According to r2SCAN+rVV10, rhombohedral Y2C (10-14) on top of tetragonal BiOF (001) has a minimum atom–atom distance between film and substrate of 2.22 Å and an interface dipole of -0.143 eV.
At the r2SCAN+rVV10 level, P6/mmm ScB2(10-11) on Fm-3m CaO(100) shows a minimum atom–atom distance between film and substrate of 2.19 Å and an interface dipole of 1.94 eV.
At the r2SCAN+rVV10 level, P6/mmm ZrB2(0001) on P63/mmc Li3P(0001) shows a minimum atom–atom distance between film and substrate of 2.02 Å and an interface dipole of 3.17 eV.
At the r2SCAN+rVV10 level, fcc Ag (110) on top of orthorhombic Ba2ZnAs2 (010) shows a minimum atom–atom distance between film and substrate of 2.71 Å and an interface dipole of 2.02 eV.
At the r2SCAN+rVV10 level, Fddd TiSi2(111) on P21/c HfO2(11-1) shows a minimum atom–atom distance between film and substrate of 1.68 Å and an interface dipole of 0.981 eV.
According to r2SCAN+rVV10, Fm-3m Pt(110) on I41/amd Mg2NF(101), fit 3 has a minimum atom–atom distance between film and substrate of 2.19 Å and an interface dipole of 2.30 eV.
At the r2SCAN+rVV10 level, trigonal GeO2 (10-10) on top of hexagonal MoS2 (0001) shows a minimum atom–atom distance between film and substrate of 2.55 Å.
According to r2SCAN+rVV10, orthorhombic W2C (010) on top of rhombohedral Ba2PCl (0001) has a minimum atom–atom distance between film and substrate of 2.48 Å and an interface dipole of 0.549 eV.
At the r2SCAN+rVV10 level, fcc Cu (110) on top of TiO2 (110) [P4_2/mnm], fit 2 shows a minimum atom–atom distance between film and substrate of 1.96 Å and an interface dipole of -0.720 eV.
According to r2SCAN+rVV10, CrB-type NiB (010) on top of wurtz-stannite Cu2ZnSiS4 (010) has a minimum atom–atom distance between film and substrate of 2.03 Å and an interface dipole of 0.111 eV.
According to r2SCAN+rVV10, monoclinic Ni3Sn4 (20-1) on top of rhombohedral Bi2Se3 (0001) has a minimum atom–atom distance between film and substrate of 2.39 Å and an interface dipole of -0.318 eV.
At the r2SCAN+rVV10 level, Fm-3m Ag(111) on Pnnm CaCl2(010) shows a minimum atom–atom distance between film and substrate of 2.80 Å and an interface dipole of -0.485 eV.